DFT results

At the r2SCAN+U level, MgMnFeTaO6 [R3] shows an energy of formation of -2.6 eV/atom.
According to r2SCAN meta-GGA, BiRu2O6(0001) surface [P-31m] has an ionization energy of 4.3 eV.
At the DFT (PBEsol) level, BaSr8Ca4 [I4/m] (wavelength: 633, thickness: 10) shows a yellowness b* of 8, a chroma C* of 8, a share of sunlight that a flat surface absorbs of 32 %, a transmittance of daylight through a film 10 nm thick of 57 %, a width of the hyperbolic range of photon energy of 0.00 eV and a contrast of the reflectance between polarisations at 633 nm of 2 points.
At the HSE06+D3 level, Zn3BeS4 [R3m] shows a calculated band gap of 3.9 eV.
At the r2SCAN+U level, PrCrTeO6 [P-31c] shows a volume of 13 Å³/atom.
According to r2SCAN+rVV10, In2GeTe [I-42d] has a lattice thermal conductivity along a at 300 K by the Boltzmann equation in r2SCAN of 5.66 W/(m K), a lattice thermal conductivity along b at 300 K by the Boltzmann equation in r2SCAN of 5.66 W/(m K), a lattice thermal conductivity along c at 300 K by the Boltzmann equation in r2SCAN of 4.91 W/(m K), a free path beyond which half of the heat is carried at 300 K by the Boltzmann equation in r2SCAN of 96.0 nm, a mean lattice thermal conductivity with one isotope of each element at 300 K by the Boltzmann equation in r2SCAN of 5.47 W/(m K) and a share of the heat-carrying phonons' scattering that is by four-phonon collisions at 300 K by the Boltzmann equation in r2SCAN of 22.9 %.
According to r2SCAN meta-GGA, Sc4As3Se [Cmmm] has a phonon-limited resistivity at 300 K along the best direction in r2SCAN of 16.33 μΩ cm, a ratio of the highest to the lowest resistivity by direction in r2SCAN of 1.02, a phonon-limited resistivity at 77 K by Ziman's formula in r2SCAN of 1.69 μΩ cm, a rise of the phonon-limited resistivity with temperature at 300 K in r2SCAN of 0.386 % per K, a Drude lifetime of the electrons at 300 K in r2SCAN of 20.3 fs and a plasma energy in r2SCAN of 3.83 eV.
According to the Boltzmann equation for a metal (on r2SCAN's electron-phonon coupling, with PBEsol's spin-orbit correction), Sc2SnTe [R-3m] has a mean free path of electrons at 300 K in r2SCAN, with any correction for spin-orbit coupling of 19.3 nm, a phonon-limited resistivity at 300 K in r2SCAN, with any correction for spin-orbit coupling of 25.35 μΩ cm, a resistivity at 300 K of a square wire 8 nm wide in r2SCAN, with any correction for spin-orbit coupling of 83.4 μΩ cm, a Drude lifetime of the electrons at 300 K of 33.4 fs, a ratio of the highest to the lowest resistivity by direction in r2SCAN, with any correction for spin-orbit coupling of 1.04 and a phonon-limited resistivity at 300 K along the best direction in r2SCAN, with any correction for spin-orbit coupling of 25.00 μΩ cm.